orthorhombic K₂GeClBr₃ in Immm, orthorhombic (using the Rb₂GeClBr₃ cell parameters) was studied in r2SCAN meta-GGA (remark: without LO-TO splitting), where its highest Γ-point phonon frequency equals 121 cm^-1. TiIr2 in Cmmm was studied in PET-OMat-S (machine-learned potential) (remark: without LO-TO splitting), where its highest Γ-point phonon frequency equals 292 cm^-1. CH5NO2 in Pc (at 1 GPa) was studied in HSE06+D3(BJ) (remark: without LO-TO splitting), where its highest Γ-point phonon frequency equals 3290 cm^-1. Pd6InSn in Fm-3m was studied in PET-OMat-S (machine-learned potential) (remark: without LO-TO splitting), where its highest Γ-point phonon frequency equals 197 cm^-1. Sn5S4Se in R-3m (on the lattice of Pb5S4Se) was studied in DFT (PBEsol) (remark: without LO-TO splitting), where its highest Γ-point phonon frequency equals 204 cm^-1. rhombohedral ordered CdS₀.₂₅Se₀.₇₅ in R3m, rhombohedral was studied in PET-OMat-S (machine-learned potential) (remark: without LO-TO splitting), where its highest Γ-point phonon frequency equals 257 cm^-1. tetragonal BaCa₂MgO in P4/mmm, tetragonal was studied in r2SCAN meta-GGA (remark: without LO-TO splitting), where its highest Γ-point phonon frequency equals 239 cm^-1. Within MACE-MPA-0+D3(BJ) (machine-learned potential), monoclinic HgPtCl₆ in C2/m, monoclinic (+1.5% [001] uniaxial strain) (remark: without LO-TO splitting) is found to have a highest Γ-point phonon frequency of 333 cm^-1. tetragonal LiAuAl₂S₄ in I4̄, tetragonal was studied in r2SCAN+D3(BJ) (remark: without LO-TO splitting), where its highest Γ-point phonon frequency equals 457 cm^-1. orthorhombic ordered TlI₀.₅Cl₀.₅ in Amm2, orthorhombic (-0.5% (001) biaxial strain) was studied in DFT-LDA (remark: without LO-TO splitting), where its highest Γ-point phonon frequency equals 110 cm^-1. Within DFT-LDA, tetragonal V₃Cr in P4/mmm, tetragonal (remark: without LO-TO splitting) is found to have a highest Γ-point phonon frequency of 311 cm^-1. tetragonal Cs₂HgSnSe₄ in I4̄, tetragonal was studied in r2SCAN meta-GGA (remark: without LO-TO splitting), where its highest Γ-point phonon frequency equals 228 cm^-1. Within r2SCAN meta-GGA, orthorhombic La₂Cu₂Sn in Cmmm, orthorhombic (remark: without LO-TO splitting) is found to have a highest Γ-point phonon frequency of 158 cm^-1. Within DFT (PBEsol), tetragonal AgCu₂Al in P4/mmm, tetragonal (remark: without LO-TO splitting) is found to have a highest Γ-point phonon frequency of 267 cm^-1. monoclinic Ba₂LaZrO₆ in C2/m, monoclinic (-0.8% [010] uniaxial strain) was studied in r2SCAN meta-GGA (remark: without LO-TO splitting), where its highest Γ-point phonon frequency equals 682 cm^-1. hexagonal Ti₂CuAg₃ in P6̄m2, hexagonal (+1.5% equibiaxial strain in (112̄0), other strain components zero) was studied in EAM (force field) (remark: without LO-TO splitting), where its highest Γ-point phonon frequency equals 267 cm^-1. Ni5Al in Cmmm (-3% uniaxial strain along [001]) was studied in DFT (PBEsol) (remark: without LO-TO splitting), where its highest Γ-point phonon frequency equals 352 cm^-1. Within DFT (PBEsol), cubic NbRuAs in F4̄3m, cubic (remark: without LO-TO splitting) is found to have a highest Γ-point phonon frequency of 249 cm^-1. Sc3GaN4 in I4/mmm (at 7.5 GPa) was studied in DFT (PBEsol) (remark: without LO-TO splitting), where its highest Γ-point phonon frequency equals 583 cm^-1. Within PET-OMat-S (machine-learned potential), orthorhombic Sr₂Al₃Ge in Pmm2, orthorhombic (remark: without LO-TO splitting) is found to have a highest Γ-point phonon frequency of 392 cm^-1. Within DFT (PBEsol), GaAlAsSb in P3m1 (remark: without LO-TO splitting) is found to have a highest Γ-point phonon frequency of 356 cm^-1. Within PET-OMat-S (machine-learned potential), tetragonal CoCu₅ in P4/mmm, tetragonal (+0.75% [001] uniaxial strain) (remark: without LO-TO splitting) is found to have a highest Γ-point phonon frequency of 251 cm^-1. Within DFT (PBEsol), rhombohedral InGa₄P₄Sb in R3m, rhombohedral (remark: without LO-TO splitting) is found to have a highest Γ-point phonon frequency of 365 cm^-1. Within r2SCAN+D3(BJ), trigonal Lu₂H₂ClI₃ in P3m1, trigonal (remark: without LO-TO splitting) is found to have a highest Γ-point phonon frequency of 1024 cm^-1.